DFT results

Calculations on a S-on-Si substitution in 4H-carborundum (4H polytype, charge 0, Cs symmetry, local vibrational mode: the 2nd highest of 4 found about its light atoms, mostly of atoms other than the defect's S, in a phonon gap) with DFT (r2SCAN) (remark: its lab check passed, but had no case like this) yield a vibrational isotope shift Δν in the harmonic approximation with the defect's S changed from ³²S to ³⁴S of -1.9 cm-1. Calculations on a pair made of a Mg-on-Ga substitution and a N-on-O substitution in β-gallia (charge +3, at a 6-fold site of Ga and a 3-fold site of O, C1 symmetry, local vibrational mode: the 2nd highest of 2, an asymmetric O-N-O stretch) with DFT (r2SCAN) (remark: its lab check passed, but had no case like this) yield a Δω_harm (¹⁴N → ¹⁵N at the defect N) of -20.2 cm-1. With DFT (r2SCAN), we obtain for a pair made of a B-on-Ga substitution and an In-on-Ga substitution in wurtzite gallium(III) nitride (P6₃mc) (charge +1, C1 symmetry, local vibrational mode: the 3rd highest of 9, mostly of atoms other than the defect's B) a change in harmonic wavenumber when the defect's boron-11 atom is replaced by boron-10 of 2.2 cm-1. With DFT (r2SCAN), we obtain for a vacancy of As next to interstitial H in zinc-blende AlAs (F-43m) (charge +2, C3v symmetry, local vibrational mode: the highest of 3, mainly a stretch of Al-H) a H→D isotope shift of the defect's harmonic vibrational frequency of -431.2 cm-1 and a harmonic H/D frequency ratio with the defect's H replaced by D of 1.390. Calculations on a pair made of interstitial O and interstitial O in hexagonal lanthanum(III) oxide (charge -2, at a 6-fold site of O, C1 symmetry, local vibrational mode: the 3rd highest of 6) with DFT (r2SCAN) (remark: its lab check passed, but had no case like this; may lie within the host's longitudinal optical band) yield a ¹⁶O → ¹⁸O isotope shift of the harmonic frequency (both defect O atoms substituted) of -3.8 cm-1. With DFT (r2SCAN), we obtain for a pair made of a W-on-Hf substitution and interstitial O in hafnium zirconate (HfZrO₄) (Pc) (polar orthorhombic phase, Hf and Zr in alternate (001) planes, charge 0, at a 3-fold site of O, C1 symmetry, local vibrational mode: the 2nd highest of 2, mostly of atoms other than the defect's O) (remark: its lab check passed, but had no case like this; may lie within the host's longitudinal optical band) a harmonic wavenumber shift Δν on substituting ¹⁸O for ¹⁶O at the defect's oxygen site of -5.6 cm-1 and an isotopic shift in harmonic frequency on substituting ¹⁸O for ¹⁶O at a site 2.44 Å from the defect's O of -19.1 cm-1. Calculations on a pair made of an O-on-N substitution and an interstitial H atom in hexagonal boron nitride (at the measured lattice, charge 0, Cs symmetry, local vibrational mode: the only one, mainly a stretch of B-H) with DFT (r2SCAN) yield a H→D isotope shift of the defect's harmonic vibrational frequency of -706.6 cm-1, a harmonic H/D frequency ratio with the defect's H replaced by D of 1.364 and a vibrational isotope shift Δν in the harmonic approximation with one B lying 1.19 Å from the defect's H changed from ¹¹B to ¹⁰B of 8.9 cm-1.